Computed values

- monoclinic ZrCu₂TeSe₂ in C2/m: r²SCAN + spin-orbit coupling spin-orbit-induced spin splitting in the valence band 0.00 meV, VB spin-splitting coefficient α 0.00 eV Å, CB spin splitting 0.00 meV, k-linear conduction-band spin-splitting coefficient 0.00 eV Å
- orthorhombic Ag₈SiS₆ in Pna2₁: r²SCAN elastic stiffness C44 16.3 GPa, elastic stiffness C55 16.3 GPa, elastic stiffness C66 8.9 GPa
- rhombohedral TiCr₃K₃O₈ in R-3m: r²SCAN+U electron effective mass m* 3.20 m_e
- rhombohedral Ca₃LiSbO₆ in R-3c: r²SCAN theoretical minimum vertical band gap in the presence of SOC 4.79 eV